The Si_Ga–Si_Ga pair in Ga1 P1 (lowest-energy structure taken separately for each charge) was studied in DD-r2SCAN (remark: the pair may not be bound; not checked against measurements), where its (+/2+) double donor level above the valence band equals 1.70 eV, its pressure coefficient of the (+2/+1) charge transition level with respect to the valence band edge equals -7 meV/GPa and its ∂(E_CBM − ε(+2/+1))/∂P equals -11 meV/GPa.
Within r2SCAN+rVV10, W/TiN(111) (Ti-terminated, clean), single adatom (remark: this method missed its lab check on metal adatoms; the slab's magnetism may be an artefact) is found to have an adatom adsorption energy E_ads (gas-phase atom as zero, negative if bound) of -5.404 eV.